[DFT (r2SCAN)] wolframite-type ScNbO4 in P2/c: ΔE_f = -3.37 eV per atom
[DFT (PBEsol)] ordered Na0.5Li1.5SrS2 in Cm, at the lattice parameters of NaLi3Sr2Se4: static dielectric constant ε_0 = 13.9
[DFT (r2SCAN)] HfZrGe in P4/nmm: cell volume per atom = 19.9 A^3/atom
[rVV10] YZnSi in I41md: density of states N(E) averaged over approximately E_F ± 0.2 eV = 0.431 states/eV per atom
[PET-MAD-S 1.6 (machine-learned potential)] GaVO4 in I-4: cell volume per atom = 19.3 A^3/atom
[DFT-LDA] Cl in P21/c, pressure: 4.5 GPa: theoretical band gap = 1.55 eV
[r2SCAN+SOC] Ti2IrRh3Sn2 in C222: ΔE_f = -0.75 eV per atom
[DFT (PBEsol)] Hf3SnO8 in C2/m: min. optical phonon freq. at Γ (imag. as negative) = 77.24 cm^-1
[rVV10] TiMoReS6 in Cm, pressure: 3 GPa: cell volume per atom = 17.6 A^3/atom
[hybrid DFT (HSE06)] Al4P3As in P-4m2, +2% biaxial strain in the (001) plane: cell volume per atom = 21.4 A^3/atom
[PET-MAD-S 1.6 (machine-learned potential)] In3B2As5 in I-4m2: cell volume per atom = 21.7 A^3/atom
[r2SCAN+D4] Na3TeF in Pm-3m (remark: without LO-TO splitting): highest-frequency Γ mode without LO–TO splitting = 248 cm^-1
[RPA@r2SCAN] MoGaB4 in P6/mmm: ΔE_f = 0.04 eV per atom
[DD-r2SCANH] LuNbO4 in P2/c: theoretical band gap = 5.73 eV
[RPA@r2SCAN] TiCdGa2 in P4/mmm: ΔE_f = -0.25 eV per atom
[DFT (r2SCAN)] Ga2AlN3 in P3m1, ε_[0001] = +2%, uniaxial: ⟨ε_⊥⟩ = -0.311 %
[SevenNet-0 (machine-learned potential)] ordered SrTe0.2S0.6Se0.2 in Cm: ΔE_f = -2.03 eV per atom
[HSE06+D3] PF5 in P63/mmc, at 1 GPa: theoretical band gap = 10.11 eV
[DFT-LDA] LaH2Br in R-3m: m_h* (harmonic average over directions) = 0.272 m_0, G_H = 23.07 GPa, E_VRH = 57.97 GPa, stiffness matrix element C11 = 121.9 GPa, stiffness matrix element C12 = 37.46 GPa
[MS-B86bl] Si2Ge3C in Imm2, pressure: 5 GPa: density of states N(E) averaged over approximately E_F ± 0.2 eV = 0.028 states/eV per atom
[r2SCAN+rVV10] TiNi2Al in P4/mmm: density of states N(E) averaged over approximately E_F ± 0.2 eV = 0.775 states/eV per atom, average electron speed at the Fermi level = 3.533 10⁵ m/s
[DFT (r2SCAN)] CsCd4Bi3 in P4/mmm: theoretical band gap = 0.00 eV
[PET-OMat-S (machine-learned potential)] ordered Cd0.5Zn0.5Te in Pmm2, (001) plane strained biaxially by +2%: cell volume per atom = 33.3 A^3/atom
[HISS+SOC] ordered Mg0.25Cd0.5Hg0.25Te in P3m1: conduction-band effective mass = 0.10 m_0